{"formula": "orthorhombic Sr4SeTeS2", "sg": "Cmmm", "xc": "PBEsol", "direction-averaged optical dielectric constant": 5.379, "isotropically averaged refractive index n(λ → ∞)": 2.319}
{"formula": "monoclinic Sr2Ra4Se3S3", "sg": "C2", "xc": "PBEsol", "direction-averaged optical dielectric constant": 5.149, "isotropically averaged refractive index n(λ → ∞)": 2.269}